compound & space group & case & functional & remark & result \\
\hline
Ti4Mo3 & Cm & at 10 GPa & r²SCAN & - & longest Mo bond length in the first coordination shell 3.272 angstrom; (V − V0)/V0 -5.454 % \\
Mo2 W1 & No. 2 & - & r²SCAN & - & longest Mo bond length in the first coordination shell 2.742 angstrom \\
Mo1 Se2 & No. 12 & +2.25% biaxial strain in the (100) plane & r2SCAN+rVV10 & - & longest Mo bond length in the first coordination shell 2.850 angstrom; out-of-plane strain ε⊥ for the (100) orientation -3.879 % \\
La2 Mo4 O15 & No. 14 & +0.5% biaxial strain in the (001) plane & r²SCAN & - & longest Mo bond length in the first coordination shell 1.820 angstrom; out-of-plane strain ε⊥ for the (001) orientation -0.371 % \\
Mo1 O8 Ta2 & No. 35 & - & r²SCAN & - & longest Mo bond length in the first coordination shell 1.908 angstrom \\
Mo1 O6 Sr3 & No. 12 & -0.75% uniaxial strain along [010] & HSE & - & longest Mo bond length in the first coordination shell 1.917 angstrom; mean transverse strain ε_trans 0.206 % \\
Mo7 Ti1 & No. 65 & -3% biaxial strain in the (100) plane & r²SCAN & - & longest Mo bond length in the first coordination shell 2.714 angstrom; out-of-plane strain ε⊥ for the (100) orientation 2.367 % \\
Co2 Fe9 Mo3 & No. 38 & at 5 GPa & r²SCAN & doubtful & longest Mo bond length in the first coordination shell 2.910 angstrom; (V − V0)/V0 -2.315 % \\
MoCo5Pt6 & Immm & at 6 GPa & GGA-PBEsol & - & longest Mo bond length in the first coordination shell 2.656 angstrom; (V − V0)/V0 -2.166 % \\
Co3 Ir1 Mo4 & No. 25 & - & r²SCAN & - & longest Mo bond length in the first coordination shell 2.750 angstrom \\
Mo3 Nb2 Ti1 & No. 65 & -0.75% biaxial strain in the (010) plane & r²SCAN & - & longest Mo bond length in the first coordination shell 2.800 angstrom; out-of-plane strain ε⊥ for the (010) orientation 1.085 % \\
Mo1 P2 & No. 12 & -1.2% uniaxial strain along [001] & r²SCAN & - & longest Mo bond length in the first coordination shell 3.180 angstrom; mean transverse strain ε_trans 0.352 % \\